First-principles data

At the optB88-vdW//rev-vdW-DF2 level, the reaction Rh(cod)(Cp)* → Rh(cyclo[CH2CH2CHCHCH2CHCHCH])(Cp)* + H* on Rh(211) (cod: 1,5-cyclooctadiene) (remark: the same calculation in rev-vdW-DF2 missed its lab check) shows a barrier height from the adsorbed reactant to the transition state of 0.51 eV and a transition-state energy referenced to the vapour-phase reactant of -2.55 eV.

According to DFT (r2SCAN), sphalerite-structure Al$_{0.75}$Sc$_{0.25}$N substituted with oxygen on 6.25% of the anion sites and compensating metal vacancies on 2.08% of the cation sites (zero external stress, random alloy modelled by one Al$_{35}$Sc$_{12}$N$_{45}$O$_3$ SQS) (remark: not checked against measurements) has an energy relative to the wurtzite phase of 115.0 meV per formula unit.

At the LC-ωPBE-D3(BJ)/SMD//B3LYP-D4 level, aqueous-phase Ga–As bond scission in the GaAs cluster model Ga(OH)$_2$(H$_2$O)-AsH$_2$ by CH3COOH (3 additional explicit waters, etchant concentration 1 mol/L, via initial coordination of the entering group to the metal) (remark: this method missed its lab check; in ωB97M-V/SMD it lies below a neighboring minimum, so is no barrier from that side; includes the metal's uptake of water; the metal may hold too few waters) shows a Gibbs free energy of TS3 (Ga-As bond cleavage) relative to the separated reactants at 25 °C of 2.7 kJ/mol.

At the harmonic transition-state theory on r2SCAN+rVV10//rev-vdW-DF2 level, O-precovered Ru(0001) (11.8 × 10¹⁴ O cm⁻²): N$_2$* → 2 N* (simulation cell of 1.02 nm² in the surface plane) (remark: the same calculation in rev-vdW-DF2 missed its lab check on clean surfaces' barriers) shows a log10 of the forward rate constant in s⁻¹ at 200 °C of -21.8, a log10 of the forward rate constant in s⁻¹ at 300 °C of -16.0, a log10 of the forward rate constant in s⁻¹ at 400 °C of -11.9, a log₁₀(k_−1/s⁻¹), reverse step, per site with θ = 1 for each reacting adsorbate, T = 300 °C of -5.8 and a log10 γ (reaction probability per gas-phase collision with the surface, no blocking by the layer, 300 °C) of -28.2.

According to DFT (r2SCAN), amorphous indium gallium zinc oxide (In:Ga:Zn = 2:3:1 in atomic ratio) with interstitial hydrogen (avg. over O sites with 1 O–In, 1 O–Ga and 1 O–Zn bonds) (remark: a learned potential made the glass; not checked against measurements) has a ΔE relative to the O-site average, q = +1 of -0.25 eV.

At the r2SCAN+SOC + Boltzmann transport with a constant relaxation time level, tungsten diarsenide (C2/m) (crystal structure from r²SCAN, cell edges b, c, a in order of increasing length) (remark: the same calculation in r2SCAN missed its lab check on Hall coefficients for a constant mean free path; a component's sign depends on the scattering that is assumed; so anisotropic that a polycrystal's value can lie far from the mean) shows a direction-averaged ordinary low-field Hall coefficient R$_H$ at 295 K (negative for electrons) of -0.542 ×10⁻¹⁰ m³/C.

According to r2SCAN+rVV10, RuO4 adsorbed on bare anatase TiO2(101) (coverage 0.86 per nm², intact) has a shortest O(adsorbate)-Ti(surface) bond length of 2.45 Å and a largest change in Ru–O bond distance upon adsorption of 0.016 Å.

At the r2SCAN+rVV10 level, an S atom (in FS; bonded to F, and to Si and Co of the surface) of reacted SF4 (split into FS (on Co and Si) and 3 × F (on Si)) on clean Si-Co-Si trilayer-terminated CoSi$_2$(111) (adsorbed at a surface density of 0.91 × 10¹⁴ per cm²) (remark: other products may be lower) shows a bond length d(S-F) of 1.65 Å, a r(S_ads–Si_surf) of 2.18 Å, a r(S_ads–Co_surf) of 2.18 Å and a Δz above the uppermost heavy atom of the adsorbate-free surface of 1.6 Å.

According to LC-ωPBE-D3(BJ)/SMD//B3LYP-D4, the aqueous cleavage of the Si-Ge bond of Si(OSiH3)(GeH3)2-GeH3 (a cluster model of SiGe under its native oxide) by water (3 further explicit waters, in pure water, direct path with no adduct) (remark: this method missed its lab check; the change with temperature is unreliable; ωB97M-V's barriers for Ge and SiGe are far above those from measured etch rates) has a decadic logarithm of the Eyring–Polanyi rate per bond in s⁻¹ at 80 °C in neat water of -2.4 and a decadic logarithm of the Eyring–Polanyi rate per bond in s⁻¹ at 160 °C in neat water of -1.0.

At the DFT (PBEsol) level, Pca2₁ HfO$_2$ with Si on 3.12% and Sn on 3.12% of the cation sites (cell and ions relaxed to zero stress, single Hf$_{30}$SiSnO$_{64}$ SQS cell, single-domain state, 1 along the long axis, 3 along P measured from the fluorite phase) (remark: not checked against measurements) shows a piezoelectric stress constant e33 of -1.66 C m⁻², a piezoelectric stress constant e31 of -2.35 C m⁻², a piezoelectric stress constant e32 of -1.64 C m⁻², a piezoelectric stress constant e15 of -0.45 C m⁻² and a piezoelectric stress constant e24 of 0.75 C m⁻².

According to HISS, an iridium-on-indium substitution in zincblende indium phosphide (net magnetization 2 μB (q = 0), 3 μB (q = -1)) (remark: the spin is unsure; such values missed their lab check) has a structural relaxation energy of the q = 0 state from the atomic positions of the q = -1 state of 0.20 eV, a Huang–Rhys factor on the q = 0 potential energy surface, starting from the q = -1 structure of 12, an effective harmonic phonon energy of the q = 0 potential energy curve in the 0/-1 configuration coordinate diagram of 16 meV, a structural relaxation energy of the q = -1 state from the atomic positions of the q = 0 state of 0.21 eV, a Huang–Rhys factor on the q = -1 potential energy surface, starting from the q = 0 structure of 12 and an effective harmonic phonon energy of the q = -1 potential energy curve in the 0/-1 configuration coordinate diagram of 16 meV.

According to DFT (PBEsol), monoclinic (P21/c) HfO2 with Zr on 25% of the cation sites (stress-free, one quasi-random Hf24Zr8O64 cell) (remark: not checked against measurements) has an average ion-clamped dielectric constant ε$_∞$ of 5.04.